Simulation summary

Calculations on orthorhombic C₂Cl₆Br₅SeTa (space group Cmc2₁) with PET-MAD-S 1.6+D3(BJ) (machine-learned potential) (remark: without LO-TO splitting) yield an ω_max(Γ) of 764 cm⁻¹. Calculations on tetragonal Mo₃Co₄Ni₅ (space group P4/mmm) with MACE-MPA-0 (machine-learned potential) (remark: without LO-TO splitting) yield an ω_max(Γ) of 225 cm⁻¹. With PET-OMat-S (machine-learned potential), we obtain for tetragonal LaLuSb₂ (space group P4/mmm) (remark: without LO-TO splitting) an ω_max(Γ) of 161 cm⁻¹. Calculations on cubic LiNbRuSi (space group F4̄3m) with LDA (remark: without LO-TO splitting) yield an ω_max(Γ) of 475 cm⁻¹. Calculations on monoclinic C₂H₁₂F₆N₆Ti (space group C2/m) (at 4 GPa) with r²SCAN+D3(BJ) (remark: without LO-TO splitting) yield an ω_max(Γ) of 3603 cm⁻¹. With PET-MAD-S 1.6 (machine-learned potential), we obtain for orthorhombic Zr₃Ta₃Ir₂ (space group Pmm2) (remark: without LO-TO splitting) an ω_max(Γ) of 258 cm⁻¹. With SevenNet-l3i5 (machine-learned potential), we obtain for hexagonal TaCo₅ (space group P6̄2m) (remark: without LO-TO splitting) an ω_max(Γ) of 295 cm⁻¹. With PET-OMat-S (machine-learned potential), we obtain for rhombohedral Pb₃Zn₂SeTe₄ (space group R3m) (remark: without LO-TO splitting) an ω_max(Γ) of 150 cm⁻¹. With SevenNet-l3i5 (machine-learned potential), we obtain for cubic Mn₂CuIn (space group F4̄3m) (remark: without LO-TO splitting) an ω_max(Γ) of 203 cm⁻¹. With PET-OMAD-S (machine-learned potential), we obtain for hexagonal Au₂Ge₃ (space group P6₃/mmc) (remark: without LO-TO splitting) an ω_max(Γ) of 173 cm⁻¹. Calculations on tetragonal HfRhIn₅ (space group P4/mmm) with PET-OMat-S (machine-learned potential) (remark: without LO-TO splitting) yield an ω_max(Γ) of 184 cm⁻¹. With r2SCAN, we obtain for tetragonal Pt₄NiHg (space group P4/mmm) (remark: without LO-TO splitting) an ω_max(Γ) of 238 cm⁻¹.